First-principles data

| crystal | symmetry | case | method | shortest As–P distance around As (×4) [Å] | stretching force constant between arsenic and each of its 4 nearest phosphorus atoms [eV/Å²] |
|---|---|---|---|---|---|
| zinc-blende InP | F-43m | As on In's site, neutral | DFT-r2SCAN | 2.55 | 2.7 |